First-principles data

formula & case & method & remark & log10 of the upper limit to the high-pressure-limit rate constant (s⁻¹) at 200 °C & log10 of the upper limit to the high-pressure-limit rate constant (s⁻¹) at 300 °C & log10 of the upper limit to the high-pressure-limit rate constant (s⁻¹) at 400 °C \\
\hline
gas-phase reaction Hf(iPr)4 → Hf(iPr)3 + iPr & - & a collision-limit estimate on ωB97M-V//PBE0-D3(BJ) & not checked against measurements & -13.8 & -7.8 & -3.6 \\
gas-phase reaction AsI → As + I & - & a collision-limit estimate on CCSD(T)//PBE0-D3(BJ) & not checked against measurements & -6.3 & -2.7 & -0.2 \\
gas-phase reaction ZnCl2(PH3) → ZnCl2 + PH3 & - & a collision-limit estimate on PBE0-D3(BJ) & not checked against measurements & 10.6 & 11.4 & 12.0 \\
gas-phase reaction WI → W + I & - & a collision-limit estimate on r²SCAN-D4//PBE0-D3(BJ) & not checked against measurements; a ground state's spin is unsure & -16.2 & -11.0 & -7.3 \\
gas-phase reaction CoCp(vtms)(CO) → CoCp(CO) + SiMe3(vinyl) & vtms: vinyltrimethylsilane & a collision-limit estimate on ωB97M(2)//PBE0-D3(BJ) & not checked against measurements; far from the other functionals & -8.3 & -3.2 & 0.4 \\
gas-phase reaction [MgI2]2 → 2 MgI2 & - & a collision-limit estimate on ωB97M(2)//PBE0-D3(BJ) & not checked against measurements & 1.7 & 4.4 & 6.3 \\
gas-phase reaction Zn(allyl)Cl → ZnCl + allyl & - & a collision-limit estimate on CCSD(T)//PBE0-D3(BJ) & not checked against measurements; the program warned about an electronic state & -11.2 & -6.2 & -2.6 \\
gas-phase reaction GaCl(OiPr)2 → GaCl(OiPr) + OiPr & - & a collision-limit estimate on ωB97M(2)//PBE0-D3(BJ) & not checked against measurements & -21.9 & -14.5 & -9.4 \\
the gas-phase reaction [GaMe2(OMe)]2 → 2 GaMe2(OMe) & - & a collision-limit estimate on ωB97M(2)//PBE0-D3(BJ) & not checked against measurements & -0.6 & 2.9 & 5.4 \\
gas-phase reaction TaMe5 → TaMe4 + Me & - & a collision-limit estimate on PBE0-D3(BJ) & not checked against measurements & -5.8 & -1.4 & 1.6 \\
gas-phase reaction TiCl3(OPh) → TiCl3 + OPh & - & a collision-limit estimate on ωB97M(2)//PBE0-D3(BJ) & not checked against measurements & -17.7 & -11.3 & -6.9 \\
gas-phase reaction Sn(acac)2 → Sn(acac) + acac & acac: acetylacetonato & a collision-limit estimate on ωB97M-V//PBE0-D3(BJ) & not checked against measurements & -17.9 & -11.2 & -6.4 \\
the gas-phase reaction AuMe(N2) → AuMe + N2 & - & a collision-limit estimate on PBE0-D3(BJ) & not checked against measurements & 10.1 & 11.3 & 12.1 \\
gas-phase reaction GaCl(NMe2)2 → Ga(NMe2)2 + Cl & - & a collision-limit estimate on r²SCAN-D4//PBE0-D3(BJ) & not checked against measurements & -30.5 & -22.2 & -16.4 \\
gas-phase reaction TiI4 → TiI3 + I & - & a collision-limit estimate on ωB97M-V//PBE0-D3(BJ) & not checked against measurements; unsure, as CCSD(T) disagrees & -3.3 & 0.4 & 3.0 \\
gas-phase reaction Cr(acnac)3 → Cr(acnac)2 + acnac & acnac: 4-methylamino-3-penten-2-onato & a collision-limit estimate on ωB97M(2)//PBE0-D3(BJ) & not checked against measurements & -14.3 & -8.0 & -3.5 \\